[DFT-PBEsol] triclinic ZnN6 (space group #1), C(N) center (site 5 of 8), 1 in 24 (remark: doubtful: it relaxed to a cell whose proportions differ from the given one's by over 8%): theoretical widest gap near the Fermi level = 2.565 eV, theoretical gap between filled and empty levels = 0.380 eV
[DFT-HSE06] RbSbS2 (space group P-1): theoretical widest gap near the Fermi level = 2.534 eV, theoretical gap between filled and empty levels = 2.534 eV
[HSE06+D3(BJ)] rhombohedral Sb2Se2Te (space group #166): theoretical widest gap near the Fermi level = 0.509 eV, theoretical gap between filled and empty levels = 0.509 eV
[DFT-PBEsol] pyrite-type PtN2, Cd(Pt) center, 1 in 16: theoretical widest gap near the Fermi level = 0.807 eV, theoretical gap between filled and empty levels = 0.000 eV